Calculated properties

[a test of r2SCAN+U's magnetic order (no splitting calculated)] orthorhombic BaNiO2 (Cmcm, no. 63): average altermagnetic spin splitting (HSE06) = 0.000 eV
[r2SCAN+D4] monoclinic C12N8S2 (C2/m, no. 12): ρ = 1.71 g cm⁻³, energy above the convex hull of competing phases = 448 meV/atom
[DFT (r2SCAN)] orthorhombic GdMg5Pt2 (Immm, no. 71): ρ = 6.62 g cm⁻³, energy above the convex hull of competing phases = 40 meV/atom, energy of cohesion = 3.63 eV/atom, DOS at EF = 0.45 per eV per atom
[HSEsol] double perovskite Cs2AgInBr6 (Fm-3m): heat of formation = -1.30 eV/atom
[r2SCAN+U] Cs3CoFeO5 (Ama2): net magnetic moment μ = 0.00 μB/atom
[r2SCANh] CuAlSi2N4 (I-4): heat of formation = -1.10 eV/atom
[r2SCANh] orthorhombic PbLu2ZnO5 (Imm2, no. 44): theoretical minimum direct energy gap = 4.39 eV, ρ = 9.79 g cm⁻³
[r2SCAN+rVV10] Mn(OH)Br (C2/m): ρ = 4.12 g cm⁻³, energy above the convex hull of competing phases = -41 meV/atom, energy of cohesion = 3.92 eV/atom
[DFT (PBE)] VFeSb (F-43m): net magnetic moment μ = 0.00 μB/atom
[DFT (r2SCAN)] tetragonal Sc2Pt (I4/mcm, no. 140): highest magnetic moment on any atom = 0.22 μ_B, magnetization = 0.15 T, modulus of the electron spin polarization P(EF) = 18 %, ferromagnetic stabilization energy relative to the lowest competing magnetic order = 10 meV per magnetic atom
[DFT (r2SCAN)] YFe3CoB4 (P21/m), no spin: heat of formation = -0.30 eV/atom
[DFT (r2SCAN)] tetragonal ScPt2Si2 (P4/nmm, no. 129): ρ = 10.11 g cm⁻³, energy above the convex hull of competing phases = 30 meV/atom, energy of cohesion = 5.97 eV/atom, DOS at EF = 0.51 per eV per atom
[DFT (r2SCAN)] MgFeGe (P4/nmm): ρ = 5.28 g cm⁻³, energy above the convex hull of competing phases = 43 meV/atom, energy of cohesion = 3.58 eV/atom, DOS at EF = 0.41 per eV per atom
[DFT (r2SCAN)] NaSr2Fe2O6 (I4/mmm): heat of formation = -2.20 eV/atom
[DFT (r2SCAN)] monoclinic BiCdS2Br (C2/m, no. 12): ρ = 6.08 g cm⁻³, energy above the convex hull of competing phases = -7 meV/atom, energy of cohesion = 2.83 eV/atom
[r2SCAN+rVV10] rhombohedral CsRbF2 (R-3m, no. 166): net magnetic moment μ = 0.00 μB/atom
[DFT (r2SCAN)] orthorhombic NaCaPt2P2 (Pmc21, no. 26): modulus of rigidity = 43 GPa, Young's modulus E = 110 GPa
[r2SCAN+U] orthorhombic Sr2FeO2(BO3) (Ima2, no. 46): mean atomic volume = 12.1 Å^3/atom
[r2SCAN+rVV10] TlGeBr3 (Pna21): net magnetic moment μ = 0.00 μB/atom
[PBEsol, harmonic] cubic ZnIn2S4 (Fd-3m): lowest Γ-point optical phonon frequency (PBEsol, negative if imaginary) = 47 cm^-1, highest Γ-point phonon frequency without LO-TO splitting (PBEsol) = 349 cm^-1, lowest phonon frequency at cell-doubling q-points (PBEsol, negative if imaginary) = 45 cm^-1, largest imaginary phonon frequency from PBEsol (shown as negative, 0 if none) = 0 cm^-1, PBEsol highest phonon frequency ω_max = 349 cm^-1, average phonon frequency (PBEsol) = 192 cm^-1
[hybrid DFT (HSE06)] cubic Sr2TiSiO6 (Fm-3m, no. 225): theoretical bandgap energy = 4.02 eV
[r2SCAN+rVV10] NaMn2Mo2O10H3 (C2/m): ρ = 3.92 g cm⁻³, energy above the convex hull of competing phases = 8 meV/atom, energy of cohesion = 5.00 eV/atom
[G0W0 with spin-orbit coupling] tetragonal CsF2 (I4/mmm, no. 139): theoretical bandgap energy = 4.28 eV
[hybrid DFT (HSE06)] SrHgSiS4 (I-4): theoretical bandgap energy = 2.28 eV
[DFT (r2SCAN)] rhombohedral Sr4Be3Ge3F2 (R3m, no. 160): B0 = 60 GPa
[DFT (r2SCAN)] LiCo2S2 (P4mm): highest magnetic moment on any atom = 2.18 μ_B, magnetization = 0.00 T, modulus of the electron spin polarization P(EF) = 0.0 %, ferromagnetic stabilization energy relative to the lowest competing magnetic order = -4 meV per magnetic atom
[DFT (PBE)] inverse Heusler Fe2RhGe: net magnetic moment μ = 1.26 μB/atom
[r2SCAN+rVV10] rhombohedral Ba2Mg(BO3)2 (R-3m, no. 166): heat of formation = -3.08 eV/atom
[DFT (r2SCAN)] orthorhombic PbS (Cmcm, no. 63): net magnetic moment μ = 0.00 μB/atom
[r2SCAN+U] orthorhombic LiMn2F6 (Cmmm, no. 65): mean atomic volume = 11.6 Å^3/atom
[GW (G₀W₀@r2SCAN)] hexagonal RbPF6 (P63mc, no. 186), start: r²SCAN: theoretical bandgap energy = 13.28 eV
[r2SCAN+rVV10] orthorhombic Ba3P4 (Fdd2, no. 43): net magnetic moment μ = 0.00 μB/atom